Calculated properties

## ferroelectric orthorhombic hafnium oxide, missing Hf atom (v_Hf), overall spin moment 1 μB when the defect charge is -1, 0 μB when it is -2
DD-r²SCAN results
remark: such values missed their lab check
relaxation energy (charge -1, from the geometry of charge -2): 1.53 eV
Huang Rhys factor (charge -1, from the geometry of charge -2): 39
effective phonon energy (charge -1, along the -1/-2 configuration coordinate): 35 meV
relaxation energy (charge -2, from the geometry of charge -1): 1.65 eV
Huang Rhys factor (charge -2, from the geometry of charge -1): 40
effective phonon energy (charge -2, along the -1/-2 configuration coordinate): 37 meV